When a nitrogen dopant on a germanium site in SiGe [#44] (under -1% of biaxial strain in the (001) plane ({100} on the underlying tetragonal axes), 1 in 16) is calculated with optB86b-vdW (remark: doubtful: it includes the strain energy of another functional's geometry), the substitution energy is -0.08 eV.
When a zinc dopant on an indium site (site 1 of 2) in ScIn2Al3N6 (scandium indium aluminum nitride) [#156] (1 in 6) is calculated with GGA-PBE (remark: doubtful: it includes the strain energy of another functional's geometry), the substitution energy is 0.49 eV.
We ran GGA-PBEsol on a phosphorus dopant on an oxygen site (next to 3 Cd and 3 Mg) in Mg2CdO3 (magnesium cadmium oxide) [#164] (1 in 12) and found that its substitution energy is 6.33 eV.
We ran GGA-PBEsol on a germanium dopant on a gallium site (site 2 of 2) in InGa2AlAs4 (indium gallium aluminum arsenide) [#1] (1 in 8) (remark: doubtful: it includes the strain energy of another functional's geometry) and found that its substitution energy is 1.27 eV.
When substitutional iron in Pd [#225] (1 in 27) is calculated with optB88-vdW (remark: doubtful: it includes the strain energy of another functional's geometry), the substitution energy is 0.97 eV.
We ran GGA-PBEsol on Ge substituting for Ga in GaAlNP [P3m1] (1 in 9) and found that its substitution energy is 1.28 eV.
We ran r2SCAN+SOC on Y substituting for Th in ThGa2 [P6/mmm] (1 in 8) (remark: doubtful: it includes the strain energy of another functional's geometry) and found that its substitution energy is -0.10 eV.
We ran DFT-LDA on P substituting for Ge (3-fold site) in SnSi2CGe2 [P3m1] (under -2% of biaxial strain in the (0001) plane (on the ordered crystal's own axes), 1 in 8) (remark: doubtful: it includes the strain energy of another functional's geometry) and found that its substitution energy is 0.02 eV.